First-principles data

## clean W(110) surface, surface W atom (bonded to 10 W, and to C of the adsorbate; level with the adsorbate-free surface's top heavy atom) beside intact adsorbed CO2, coverage 0.88 per nm²
r2SCAN on r2SCAN+rVV10 geometries results
remark: at best metastable, as a reacted form is lower
Q_Bader of W (ground state): 0.26 e
QTAIM charge of W in the presence of the core hole, including the hole's charge: -0.33 e